Computed values

trigonal GeSb4Te7, biaxial ε∥ = -0.8%, (0001) plane by rVV10 -> strain normal to the (0001) plane 0.887 %
Ti5CN4 (#87) by DFT-PBE -> density of states within about 0.2 eV of the Fermi level 0.392 states/eV per atom
rock-salt NaCl, under uniaxial strain of +1% in the [001] direction by DFT (LDA) (remark: doubtful) -> lowest optical phonon at the zone centre (negative if imaginary) 184.2 cm⁻¹
Zn4S3Se (P3m1) by PBE+D3(BJ) -> volume 20.0 Å³ per atom
PbSi5N8 (Pm) by PET-OMAD-S (machine-learned potential) (remark: without LO-TO splitting) -> highest zone-center phonon frequency 989 cm⁻¹
marcasite FeS2 by WC (remark: doubtful) -> hole mass (harmonic mean over directions) 0.850 m_e
GeSiP2 (P3m1), at 2 GPa by DFT (LDA) -> mean electron effective mass 0.41 electron masses
AlGa2P2As (#119) by PET-OMAD-S (machine-learned potential) -> volume 21.1 Å³ per atom